{"compound": "MgCd₄S₂Te₃", "space_group": "R3m, #160", "system": "(112̄0) facet, film 8.8 angstroms in thickness", "method": "DFT-HSE06", "ionization potential [eV]": 6.1}
{"compound": "RuInO₄", "space_group": "P2/c, #13", "system": "(0 0 1) facet, film 5.2 angstroms in thickness", "method": "DFT-r2SCAN", "remark": "not the ground state", "ionization potential [eV]": 5.7}
{"compound": "ordered Si₀.₅Ge₀.₂₅Sn₀.₂₅", "space_group": "Ama2, #40", "system": "(1 0 0) facet, 10.0 Å slab, dangling bonds saturated with H", "method": "rev-vdW-DF2", "ionization potential [eV]": 4.6}
{"compound": "SrAgTeF", "space_group": "P4/nmm, #129", "system": "(1 0 0) facet, film 4.3 angstroms in thickness", "method": "DFT-PBEsol", "ionization potential [eV]": 3.9}
{"compound": "Hg3S2Se", "space_group": "Cmc21", "system": "(010) surface, 10.9 Å film", "method": "BEEF-vdW", "ionization potential [eV]": 5.8}
{"compound": "SrCuInSe₃", "space_group": "P2₁/m, #11", "system": "(0 0 1) facet, film 17.0 angstroms in thickness", "method": "DFT-HSE06", "ionization potential [eV]": 5.5}
{"compound": "K2W2O7", "space_group": "P21/c", "system": "(010) surface, 6.9 Å film", "method": "DFT-HSE06", "ionization potential [eV]": 6.4}
{"compound": "Cd₂HgS₂Se", "space_group": "Imm2, #44", "system": "(0 1 0) facet, film 8.4 angstroms in thickness", "method": "HSEsol", "ionization potential [eV]": 6.1}
{"compound": "Sn₃GeS₄Se₄", "system": "neutral sulfur-on-selenium antisite defect (site 3 of 4) in a sheet, simulation box of 36 atoms", "method": "rev-vdW-DF2", "ionization potential [eV]": 6.2}
{"compound": "VGaO₃", "space_group": "P6₃/mmc, #194", "system": "(101̄0) facet, film 8.2 angstroms in thickness", "method": "DFT-r2SCAN", "ionization potential [eV]": 4.9}
{"compound": "Sr2YSbO6", "space_group": "R-3", "system": "(11-20) surface, 5.9 Å film", "method": "HLE16", "ionization potential [eV]": 6.5}
{"compound": "Pb2Sn2SeTe3", "space_group": "R-3m", "system": "(10-10) surface, 5.1 Å film", "method": "HSE12", "ionization potential [eV]": 4.8}
{"compound": "YNbIr₂Sb₂", "space_group": "Pmn2₁, #31", "system": "(1 0 0) facet, film 8.9 angstroms in thickness", "method": "rVV10", "ionization potential [eV]": 4.2}
{"compound": "scheelite-type RbReO₄", "system": "(0 0 1) facet, film 13.0 angstroms in thickness", "method": "DFT-PBEsol", "ionization potential [eV]": 7.5}
{"compound": "ordered MoSe₁.₆Te₀.₄", "system": "neutral selenium monovacancy (site 7 of 8) in a sheet, simulation box of 30 atoms", "method": "r2SCAN+rVV10", "ionization potential [eV]": 5.4}
{"compound": "CaHgBr₂", "space_group": "R3̄m, #166", "system": "(112̄0) facet, film 8.3 angstroms in thickness", "method": "DFT-PBEsol", "ionization potential [eV]": 4.7}
{"compound": "As₂SSe₂", "space_group": "R3̄m, #166", "system": "two-dimensional crystal, 1 monolayer", "method": "r2SCAN+D3(BJ)", "ionization potential [eV]": 5.4}
{"compound": "K₂HfH₆", "space_group": "P6̄2m, #189", "system": "(101̄0) facet, film 16.3 angstroms in thickness", "method": "DFT-r2SCAN", "ionization potential [eV]": 4.1}
{"compound": "BiIn₃S₆", "space_group": "P2₁/m, #11", "system": "(0 1 0) facet, film 3.9 angstroms in thickness", "method": "DFT-r2SCAN", "ionization potential [eV]": 6.4}
{"compound": "CoCrO₄", "space_group": "Cmcm, #63", "system": "(1 1 0) facet, film 13.4 angstroms in thickness", "method": "HSE12s", "remark": "doubtful: this k-mesh is coarse for a metal", "ionization potential [eV]": 6.8}
{"compound": "Rb₂TiF₅", "space_group": "Immm, #71", "system": "(0 1 0) facet, film 12.6 angstroms in thickness", "method": "DFT-HSE06", "ionization potential [eV]": 3.6}
{"compound": "LiTlSe₂", "space_group": "I4̄2d, #122", "system": "(1 1 0) facet, film 4.2 angstroms in thickness", "method": "DFT-r2SCAN", "ionization potential [eV]": 6.1}
{"compound": "InBiTe₂", "space_group": "R3m, #160", "system": "(112̄0) facet, film 6.6 angstroms in thickness", "method": "DFT-HSE06", "ionization potential [eV]": 4.7}
{"compound": "Mg₆SSe₅", "space_group": "C2/m, #12", "system": "(0 1 0) facet, film 17.2 angstroms in thickness", "method": "optB86b-vdW", "ionization potential [eV]": 5.1}
{"compound": "BeHg₃Te₄", "space_group": "I4̄2m, #121", "system": "(1 0 0) facet, film 6.3 angstroms in thickness", "method": "DFT-PBEsol", "ionization potential [eV]": 5.3}
{"compound": "CaBi₂O₄", "space_group": "C2/m, #12", "system": "(0 0 1) facet, film 18.3 angstroms in thickness", "method": "PBEsol+D3(BJ)", "ionization potential [eV]": 5.6}
{"compound": "GeSbTe", "space_group": "Pnna, #52", "system": "two-dimensional crystal, 1 monolayer", "method": "HSE06+D3(BJ)", "ionization potential [eV]": 5.5}
{"compound": "Pb₂HgO₂Cl₂", "space_group": "C2/m, #12", "system": "(1 1 0) facet, film 7.3 angstroms in thickness", "method": "DFT-HSE06", "ionization potential [eV]": 7.5}
{"compound": "ZrF₄", "space_group": "P2₁/c, #14", "system": "(0 0 1) facet, film 15.3 angstroms in thickness", "method": "DFT-HSE06", "ionization potential [eV]": 11.6}
{"compound": "ScGa₂AlO₆", "space_group": "C2/c, #15", "system": "(0 0 1) facet, film 5.2 angstroms in thickness", "method": "BEEF-vdW", "ionization potential [eV]": 7.3}
{"compound": "VNbO4", "space_group": "I41/a", "system": "(001) surface, 12.6 Å film", "method": "HISS", "ionization potential [eV]": 7.1}
{"compound": "ZnTeMoO₆", "space_group": "P2₁2₁2, #18", "system": "two-dimensional crystal, 2L", "method": "r2SCAN+rVV10", "ionization potential [eV]": 8.1}